Calculated properties

ThFe2Si2 (I4/mmm, No. 139)
functional: PET-OMat-S (machine-learned potential)
shear modulus (Hill average): 92.04 GPa
Young's modulus (Hill average): 229.4 GPa
elastic constant C11: 271.8 GPa
elastic constant C12: 129.1 GPa
elastic constant C13: 89.84 GPa
elastic constant C33: 214.2 GPa